Simulation summary

1. tetragonal BaSrSbCl (P4/mmm): PET-OMat-S (machine-learned potential) lowest q = 0 optical phonon frequency ν_opt (minus sign if imaginary) 22.18 cm^-1
2. trigonal Al₃P₂As (P3m1): DFT (PBEsol) computed minimum direct energy gap 2.253 eV
3. hexagonal perovskite Ba₃Cr₂WO₉: DFT (r2SCAN) highest spin moment of any atom 2.770 μB
4. GeBi₂S₂Te₂, atomically thin sheet: hybrid DFT (HSE06) (remark: doubtful: the step to a band edge, which was taken from another method's bands, may not hold here) computed energy gap 0.27 eV
5. MgPbO2 (P4mm): rev-vdW-DF2 electron effective mass 0.39 mₑ
6. tetragonal K₂TaNbO₆ (P4/mmm): SevenNet-0 (machine-learned potential) Debye temperature (elastic) 608.8 K
7. trigonal Rb₂K₂V₅O₁₂ (P3̄m1): PBE+U highest spin moment of any atom 2.370 μB
8. L10 PdHg, +4.5% biaxial strain in the (001) plane: PET-OMat-S (machine-learned potential) (remark: without LO-TO splitting) ω_max(Γ) 137 cm^-1